[DFT (r2SCAN)] Al2GaB2P5 (Cm, No. 8), uniaxial strain ∥ [010]: +4.5%: volume per atom = 17.1 Å3/atom
[DFT-PBEsol] Mn4Al3Ge (P4/mmm, No. 123): D(E) averaged from about 0.2 eV below to about 0.2 eV above E_F = 0.881 states/eV per atom, spin polarisation in the vicinity of the Fermi level = -77.27 %, shear modulus (VRH average) = 69.05 GPa, Young's modulus (Voigt–Reuss–Hill average) = 182.7 GPa, elastic stiffness c11 = 237.0 GPa, elastic stiffness c12 = 145.5 GPa
[DFT-PBEsol] paraelectric barium aluminate, +1.5% axial strain along [1-100] at fixed cross-section: lowest zone-centre optic mode frequency (negative when imaginary) = 15.94 cm^-1
[HLE16] K2SrSnS4 (I-42m, No. 121): average high-frequency dielectric constant = 3.584, zero-frequency electronic refractive index (directional average) = 1.893, n_e − n_o = 0.103